First-principles data

Pb3GeSSe7, sheet, on the lattice of Sn3GeSSe7
functional: PW91
WF: 5.8 eV

Li5HfNAs2 [P4/mmm, tetragonal]
functional: DFT (PBEsol)
C33: 224.4 GPa
C44: 41.64 GPa
ν_H: 0.206
speed of sound (longitudinal, polycrystalline): 5.325 km s⁻¹
transverse elastic wave velocity in the polycrystal: 3.240 km s⁻¹
Debye temperature from elastic constants: 435.7 K